Computed values

## InKCs2Br4 (P2/m, #10), under 4.5 GPa
DFT-r2SCAN results
a-axis length: 8.197 angstrom
b-axis lattice constant: 4.247 angstrom
c-axis lattice parameter: 8.215 angstrom
density: 4.451 g/cm^3
average nearest-neighbour interatomic distance: 3.193 angstrom
min. Br–1NN distance: 3.119 angstrom

## B3N2As (C222)
GFN1-xTB (tight binding) results
longitudinal wave speed cL in a polycrystal: 10.78 km/s
transverse elastic wave velocity in the polycrystal: 6.650 km/s
θD from elastic constants: 1080 K